Computed values

Task: estimate the DFT (PBE) result for a (100)-oriented surface of D022 Ni₃V (5.3 Å thin film).
Answer: average nearest-neighbor distance 2.440 Å, film thickness t from the outermost nuclear positions 3.428 Å and shortest interatomic distance d_min 2.434 Å

Q: What does rVV10 give for monoclinic MoWO₆ (No. 6) (remark: doubtful)?
A: The electron band mass is 0.85 m_0.

Q: What does DFT-LDA give for bromine replacing chlorine (Br_Cl) (1-fold site) in triclinic ZrCl₄ (No. 2) (sublattice concentration 1/24)?
A: The ΔE_sub is 0.4 eV.

Task: estimate the DFT-LDA result for a 2D slab of orthorhombic NiTa₂S₅ (No. 63) (2-layer slab).
Answer: E_vac − E_F 5.8 eV